| Crystal | Case | Theory | Remark | Core-level O 1s binding-energy shift (relative to the mean line inside the amorphous Al2O3 without the defect) [eV] | Initial-state part of the O 1s shift (relative to the mean line inside the amorphous Al2O3 without the defect) [eV] | Final-state (screening) part of the O 1s shift (relative to the mean line inside the amorphous Al2O3 without the defect) [eV] |
|---|---|---|---|---|---|---|
| amorphous SiO2 capped with amorphous Al2O3 | O atom (bonded to 1 Si at 1.63 Å and 2 Al at 1.87 to 1.88 Å; 2.5 Å from the defect's centre; 1.1 Å into the amorphous Al2O3 from the interface) at an O vacancy with added F (charge +1; 0.3 Å into the amorphous Al2O3 from the interface) in a stack | PBEsol ΔSCF on HSE06 geometries | atoms' shifts narrowly missed their lab check; one small model of the interface; includes a wider rearrangement of the stack | 1.85 | 1.59 | 0.26 |